Simulation summary

DFT-r2SCAN gives PtNiGd2O6 (P21/c) a shear modulus of 69 GPa and a Young's modulus of 184 GPa. DFT-r2SCAN predicts that CdAg5Mg4 (P4/mmm) has a shear modulus of 28 GPa and a Young's modulus of 75 GPa. DFT-PBEsol gives La4Si3 (I-43d) a shear modulus of 31 GPa and a Young's modulus of 79 GPa. DFT-r2SCAN gives Pt2Y5 (C2/c) a shear modulus of 19 GPa and a Young's modulus of 53 GPa. r2SCAN+rVV10 gives Ag2ZnGeS4 (Pmn21) a shear modulus of 19 GPa and a Young's modulus of 52 GPa. DFT-r2SCAN gives V5Si4 (P41212) a shear modulus of 90 GPa and a Young's modulus of 229 GPa. DFT-r2SCAN predicts that Al9Ni2Y3 (Immm) has a shear modulus of 68 GPa and a Young's modulus of 163 GPa. DFT-r2SCAN predicts that ZrCuSiAs-type LaZnAsO (P4/nmm) has a shear modulus of 42 GPa and a Young's modulus of 106 GPa. DFT-r2SCAN gives InHf4N (P2/m) a shear modulus of 64 GPa and a Young's modulus of 167 GPa. r2SCAN+rVV10 predicts that icosahedral boron arsenide (B6As) has a shear modulus of 184 GPa and a Young's modulus of 419 GPa. DFT-r2SCAN predicts that MoNb15B16 (Cmm2) has a shear modulus of 209 GPa and a Young's modulus of 501 GPa. DFT-r2SCAN gives Fe4Co (I4/mmm) a shear modulus of 93 GPa and a Young's modulus of 240 GPa. r2SCAN+rVV10 gives InScY (P63/mmc) a shear modulus of 30 GPa and a Young's modulus of 78 GPa. r2SCAN+rVV10 gives PbCl2 (Fm-3m) a shear modulus of 13 GPa and a Young's modulus of 36 GPa. Measurements on PbCl2 (orthorhombic, Pnma) find a shear modulus of 10.24 GPa (298 K, Hill average of single-crystal constants, Brillouin scattering elastic constants). r2SCAN+rVV10 predicts that ZrHf2O (Cc) has a shear modulus of 80 GPa and a Young's modulus of 205 GPa. r2SCAN+rVV10 predicts that GaZn2LiS4 (I-42m) has a shear modulus of 30 GPa and a Young's modulus of 78 GPa.